Computed values

## rhombohedral K₂NaSbCl₆ [No. 146], substitutional radium impurity at the potassium site (Ra_K) (site 2 of 2), 1 in 8
DFT-PBEsol results
total spin moment ms of the cell: 1 μB
maximum local spin moment: 0.122 μB

## ZrSe2Br2 [C2/m], S substituting for Br, 1 in 12
rVV10 results
remark: doubtful: the moment doesn't fit the electron count, so bands are partly filled on this k-mesh
total spin moment ms of the cell: 0.889 μB
maximum local spin moment: 0.140 μB

## MgTa2O6 [P42/mnm], Mo substituting for Mg, 1 in 4
DFT-r2SCAN results
total spin moment ms of the cell: 2 μB

## zircon LuVO₄, substitutional iron impurity at the vanadium site (Fe_V), 1 in 6
r²SCAN+rVV10 results
total spin moment ms of the cell: 3 μB
maximum local spin moment: 2.188 μB

## monoclinic In₃Al₅N₈ [No. 8], neutral indium vacancy (V_In) (site 3 of 3), 48-atom cell
DFT-PBEsol results
total spin moment ms of the cell: 3 μB
maximum local spin moment: 0.500 μB

## GaS [R-3m], Ta substituting for Ga, 1 in 14
rVV10 results
total spin moment ms of the cell: 2 μB
maximum local spin moment: 0.865 μB

## hexagonal Ga₂S₃ [No. 169], substitutional bismuth impurity at the sulfur site (Bi_S) (site 3 of 3), 1 in 18
DFT (LDA) results
total spin moment ms of the cell: 0.989 μB
maximum local spin moment: 0.241 μB

## tetragonal MgRh₂NiN [No. 123], substitutional manganese impurity at the nickel site (Mn_Ni), 1 in 6
HSEsol results
total spin moment ms of the cell: 2.044 μB
maximum local spin moment: 3.324 μB

## tetragonal BaCu₂O₂ [No. 141], substitutional hafnium impurity at the copper site (Hf_Cu), 1 in 12
DFT (LDA) results
remark: doubtful
total spin moment ms of the cell: 0.412 μB
maximum local spin moment: 0.167 μB

## monoclinic Cd₃ZnS₄ [No. 6], neutral cadmium vacancy (V_Cd) (site 2 of 6), 32-atom cell
DFT-PBEsol results
remark: doubtful
total spin moment ms of the cell: 0.319 μB
maximum local spin moment: 0.074 μB

## tetragonal GaAl₅As₆ [No. 115], substitutional germanium impurity at the gallium site (Ge_Ga), 1 in 4
DFT-HSE06 results
remark: doubtful
total spin moment ms of the cell: 0.500 μB
maximum local spin moment: 0.084 μB

## hexagonal MgLa₃AlS₇ [No. 173], substitutional bromine impurity at the sulfur site (Br_S) (site 3 of 3), 1 in 14
DFT-r2SCAN results
remark: doubtful
total spin moment ms of the cell: 0.338 μB
maximum local spin moment: 0.038 μB